Calculated properties

r2SCAN run on Ba2As (Fm-3m) finished: average DOS within approximately ±0.2 eV of the Fermi level = 0.615 states/eV per atom, mean magnitude of the group velocity on the Fermi surface = 4.097 10⁵ m/s, free-carrier plasma energy averaged over all directions = 2.732 eV, orientationally averaged ρλ figure of merit = 30.88 10⁻¹⁶ Ω m²
LDA run on ScAuAg (No. 107) finished: average DOS within approximately ±0.2 eV of the Fermi level = 0.361 states/eV per atom, mean magnitude of the group velocity on the Fermi surface = 5.467 10⁵ m/s
HSE06 run on CuAl7 (No. 225) finished: average DOS within approximately ±0.2 eV of the Fermi level = 0.287 states/eV per atom
PBEsol run on SrCo2As2 (I4/mmm) finished: average DOS within approximately ±0.2 eV of the Fermi level = 0.712 states/eV per atom, degree of spin polarisation around EF = 29.71 %, largest atomic spin magnetic moment = 0.435 Bohr magnetons
HISS run on HfSn3Zr4P2 (No. 69) finished: average DOS within approximately ±0.2 eV of the Fermi level = 0.593 states/eV per atom
HSE06 run on Co2TiSi2 (No. 139), on the lattice of Co2HfSi2 finished: average DOS within approximately ±0.2 eV of the Fermi level = 0.365 states/eV per atom
LDA run on Ta5W4 (P-3m1) finished: average DOS within approximately ±0.2 eV of the Fermi level = 0.747 states/eV per atom
r2SCAN run on Nb5TaIr2 (P-4m2) finished: average DOS within approximately ±0.2 eV of the Fermi level = 0.533 states/eV per atom